First-principles data

Calculations on one bromine atom introduced into the amorphous Ti42Si8N50 structure (mean across supercells, equilibrium occupancy θ = 0.5 at the most stable site, ideal Br2 gas) with r2SCAN (remark: not checked against measurements; the glass itself settled at a site, which makes this unsure; a most stable site has a host atom moved to another place, and a lower one may have been missed; a cell of the glass isn't fully settled; a site's energy may be too low, if the glass itself settled; a learned potential made the glass) yield a common logarithm of the gas pressure p (bar) at 25 °C of -33.7, a common logarithm of the gas pressure p (bar) at 100 °C of -25.0 and a common logarithm of the gas pressure p (bar) at 400 °C of -9.7.

With HSE06, we obtain for a Ga vacancy near the HfO2/GaAs(110) interface (GaAs side of interface 2, 7.1 Å in, lower GaAs (110) face against HfO2, 4 As first neighbours) (remark: one site in one model) a net spin moment, q = -3 of 0.00 μB and a shortest As-As distance across the vacancy in charge state -3 of 3.46 Å.

With r2SCAN molecular dynamics, we obtain for the recoil ejection of HfF2 from the surface of hydroxylated monoclinic HfO2(-111), with 2.3 terminal OH and 2.3 bridging OH per nm², then modified (OH replaced by F: 3.1 per nm²) (kick along the outward normal to the group HfF2 as a whole with ligands that it shared with its neighbours, which has 5 Hf-O and 1 F-Hf bonds to the surface and whose Hf lies 1.85 Å below the highest atom, 1.31 nm² cell at 0 K) (remark: not checked against measurements; may be off, as the trajectory didn't conserve energy well; a weaker kick sends it skimming sideways, and might free it in the end; the threshold for a recoil of one of its atoms alone could be quite different) a threshold energy for recoil ejection of Hf in the form of HfF2O of 17.0 eV.

Calculations on an O atom (bonded to 2 Al at 1.83 to 1.85 Å and 2 In at 2.26 to 2.34 Å; 4.0 Å from the defect's centre; at the interface) at an O vacancy with 2 N in place of 2 O beside it (charge +4; 0.9 Å into the amorphous Al2O3 from the interface) in a stack of amorphous-Al2O3/bixbyite-In2O3(001) stack with HSE06 ΔSCF (remark: atoms' shifts narrowly missed their lab check; one small model of the interface; includes a wider rearrangement of the stack; atoms move off their sites) yield an O 1s chemical shift relative to the same atom in the absence of the defect of 1.73 eV.

Calculations on an O atom (neighbours Ga at 1.81 Å (which has 4 O), Ga at 1.84 Å (5 O), Zn at 2.06 Å (4 O)) in amorphous Ga-Zn-O with Ga:Zn = 2:1 (pristine structure from quench run 8, 1 eV line broadening, absolute energy scale set by the measured peak of ZnO) with r2SCAN with a full core hole (remark: not checked against measurements; a learned potential made the glass) yield an O K-edge XAS peak cross-section (1st of 2 peaks) of 1.13 Mb and a X-ray absorption cross-section σ at the 2nd of 2 O K-edge peaks of 1.15 Mb.

With r2SCAN, we obtain for magnesium incorporated on the zirconium sublattice paired with hafnium incorporated on the zirconium sublattice in monoclinic zirconia [P21/c] (q = -2) (remark: such values missed their lab check, which had only other elements) an initial-state ΔBE(Zr 3d) vs. defect-free crystal (single atom at r = 3.9 Å from defect center) of -0.48 eV, an initial-state ΔBE(Zr 3d) vs. defect-free crystal (single atom at r = 4.0 Å from defect center) of -0.29 eV and an initial-state ΔBE(Zr 3d) vs. defect-free crystal (single atom at r = 5.0 Å from defect center) of -0.50 eV.

With PBEsol, we obtain for non-centrosymmetric orthorhombic HfO2 (Pca2_1) with a cation-site La fraction of 12.5%, a compensating O-site vacancy fraction of 3.12% and the dopants filling neighbouring cation sheets one at a time perpendicular to the a direction (unstressed, Hf28La4O62 simulation cell, polarization switching of 32 f.u. along the lowest unconstrained path identified) (remark: not checked against measurements) a ferroelectric switching energy barrier of 52.7 meV per formula unit.

With binary-encounter-Bethe (BEB) theory on G0W0 levels//ωB97X-D3(BJ), we obtain for gaseous SeOF (name: fluorooxoselenium) (remark: not checked against measurements) an electron-impact total ionization cross section (TICS) at 10 eV of 0.000310 Å², an electron-impact total ionization cross section (TICS) at 12 eV of 0.112 Å², an electron-impact total ionization cross section (TICS) at 15 eV of 0.505 Å², an electron-impact total ionization cross section (TICS) at 20 eV of 1.63 Å², an electron-impact total ionization cross section (TICS) at 30 eV of 3.53 Å² and an electron-impact total ionization cross section (TICS) at 50 eV of 5.38 Å².